Calculated properties

| Crystal | Space group | System | Functional | Remark | Result |
|---|---|---|---|---|---|
| pre-reactive complex for the protonolysis reaction Sn(CH3O)(CH3)3 + CH3OH → Sn(CH3O)2(CH3)2 + CH4 in the gas phase | - | singlet state | ωB97X-D3(BJ) | - | ΔS(298 K, 1 bar) relative to separated reactants -146.2 J/(mol K); overall charge on the first reactant's atoms by Hirshfeld (stockholder) partitioning 0.05 e |
| orthorhombic Si2N2O | Cmc2_1 | Fe replacing Si, spin-polarized, total moment 4 μB at charge state 0 and 5 μB at charge state -1 | HSE06 | such values missed their lab check | 0 K emission peak width (FWHM) for capture of a CBM electron by the 0 charge state 0.59 eV |
| reaction Ni(Me-amd)2(g) + 4 O2(g) → Ni(s) + 4 CO2(g) + 4 HCN(g) + 7 H2(g) | - | Me-amd: N,N'-dimethylacetamidinate | optB88-vdW//rev-vdW-DF2 | this method missed its lab check, putting depositions too far uphill | electronic reaction energy ΔE_r -9.41 eV; ΔG at 200 °C with each gas at 1 bar -17.21 eV; ΔG at 300 °C with each gas at 1 bar -18.50 eV; ΔG at 400 °C with each gas at 1 bar -19.81 eV |
| (2×1) phase of Cl-covered Ge(001) | - | reaction Si2H6(g) + Cl* → SiH3* + SiH3Cl(g) (exchange with a surface group; the two bonds swap partners) at a surface Sn atom next to Ge, 2.56 nm² supercell | r2SCAN+rVV10 | not checked against measurements | adsorption energy before reaction (negative if bound) -0.33 eV; E_rxn (separated products vs. separated reactants) -0.68 eV; reaction energy from separated reactants to adsorbed products, before desorption -0.77 eV; desorption energy of the volatile product 0.09 eV |
| amorphous Ga-Zn oxide (Ga:Zn = 1:1) | - | O atom (bonded to 1 Ga and 3 Zn; 3.36 Å from the defect) at interstitial H (charge -1; as a hydroxyl; nearest metals Ga at 2.5 Å, Zn at 2.6 Å, Zn at 2.8 Å, Zn at 2.8 Å and Ga at 3.1 Å) | r2SCAN | such values missed their lab check; a learned potential made the glass; metals trap two of the electrons; includes a lasting rearrangement of the glass | ¹⁷O NMR quadrupolar coupling parameter C_Q 3.83 MHz; η_Q 0.35 |
| breakdown of Al(CH3)2Cl already adsorbed on Al/Ru-terminated RuAl(110) into Al(CH3)Cl* and CH3* | - | - | rev-vdW-DF2 | it probably has a faster way to split | Al-C separation at the saddle point for the dissociating bond 2.32 angstrom; magnitude of the imaginary frequency at the transition state in the rigid-slab approximation 112 1/cm; net QTAIM charge on the adsorbate in the transition state 0.15 e; ZPE difference between transition state and initial state -0.03 eV |
| OsAl | Pm-3m | Re migration by the vacancy mechanism, starting from Re on Os's site and a vacancy of Os, whose lowest pair has Re moved to Al's site | r2SCAN | not checked against measurements; the host rearranges differently round the pair and the lone vacancy | binding energy of the solute–vacancy pair (positive values mean binding) 0.22 eV |
| B diffusion along the Σ13 (431)[-111] symmetric tilt grain boundary in bcc W | - | - | PBEsol | the same calculation in r2SCAN missed its lab check | [-111] diffusion activation energy, migration plus any defect formation 0.95 eV; [2-57] diffusion activation energy, migration plus any defect formation 3.09 eV; activation energy difference relative to bulk diffusion, along the easiest direction -0.66 eV; activation enthalpy of s·δ·D_gb relative to volume diffusion, lowest-energy direction -3.89 eV |
| Co(0001) (clean surface) | - | surface Co atom (bonded to 9 Co, and to W of the adsorbate; 0.1 Å below the adsorbate-free surface's top heavy atom) beside reacted WOCl4 (split into Cl3OW (on Co) and Cl (on Co)), adsorbed at an areal density of 1.19/nm² | PBEsol ΔSCF on r2SCAN+rVV10 geometries | its lab check passed, but had no case like this; its calibration, in a metal, may not carry over; other products may be lower; about the mean of a spin-split line | Co 2p3/2 binding energy (referenced to the Fermi level, calibrated to one measured line) 778.51 eV |
| alpha-quartz GeO2 | - | N replacing O, spin-polarized, total moment 1 μB at charge state 0 and 0 μB at charge state -1 | HISS | such values missed their lab check | 0 K emission peak width (FWHM) for capture of a CBM electron by the 0 charge state 0.56 eV; PL FWHM (0 K, hole capture, initial charge -1) 0.56 eV |
| La2O3(0001) (hexagonal, hydroxylated, 10.0 OH/nm²) | - | C atom (in C9H24N3Zr; bonded to 3 H and C; one of 3 alike) of the adsorbed product of the step O-H* + Zr(NEtMe)4 → O-Zr(NEtMe)3* + HNEtMe, adsorbed at an areal density of 0.83/nm² | HSE06 ΔSCF on r2SCAN+rVV10 geometries | not checked against measurements; one of several forms of this termination; the surface is metastable, as it has a lower form; the product may have lower forms; a little less sure, as it converged slowly | C 1s chemical shift with respect to C bonded to 3 H and C in TEMAZ vapor -1.23 eV |
| amorphous Ga2O3 | - | Ga atom (bonded to 5 O; 3.36 Å from the defect) at interstitial H (charge -1; as H on metal; nearest metals Ga at 1.5 Å, Ga at 2.5 Å, Ga at 2.8 Å, Ga at 3.2 Å and Ga at 3.4 Å) | LAK on r2SCAN geometries | such values missed their lab check; a learned potential made the glass; usually not the lowest form at this charge | ⁷¹Ga C_Q -28.6 MHz |